First-principles data

crystal, system, method, remark, result
"gallium zinc oxide (amorphous, 1 Ga per 1 Zn)", "Zn atom (bonded to 4 O; 3.06 Å from the defect) at an O vacancy with one H 2.2 Å away (charge -1; as H on metal; the missing O was bonded to 1 Ga and 3 Zn; the metals nearest to the vacant site are Zn at 1.5 Å, Zn at 1.9 Å, Zn at 2.1 Å, Ga at 2.3 Å and Ga at 3.4 Å)", DFT-r2SCAN, "not checked against measurements; a learned potential made the glass; the structure isn't a minimum in HSE06; metals trap two of the electrons; without the cell's charged background, about 0.2 eV higher per unit of positive charge; with the core hole its sign may differ", "initial-state zinc 1s core-electron binding energy minus its mean value in the film without defects 0.31 eV; Zn 1s binding energy shift without final-state effects, relative to the same atom in the absence of the defect 0.32 eV"
"(2×1)-reconstructed Si(100) surface with one Si–OH and one Si–H per dimer, all Si–OH on the same side of the row", "O atom (in COS; bonded to C, and to Si of the surface) of reacted COS (inserted into a surface Si-Si bond), surface coverage 0.85 nm⁻²", HSE06 ΔSCF on r2SCAN+rVV10 geometries, "its lab check passed, but had no case like this; the surface is metastable, as it has a lower form; other products may be lower", "O 1s binding energy (referenced to the vacuum level of the adsorbate-free surface, calibrated to one measured line) 536.74 eV"
aluminum nitride (AlN), "molybdenum-on-aluminum substitution, charge -1, spin 2, about C1 symmetry, nucleus: Mo with 4 N at 2.11 to 2.18 Å, part of the defect and with the most spin", PBEsol on HSE06 geometries, not checked against measurements, quadrupole coupling constant e²qQ/h of ⁹⁵Mo -10.9 MHz
perovskite SrTiO3 with 6 Ba for Sr and 6 Hf for Ti in 8 formula units, "one quasi-random cell, stress-free, space group Cm", HSE06 on r2SCAN+rVV10 geometries, not checked against measurements, calculated Eg 4.45 eV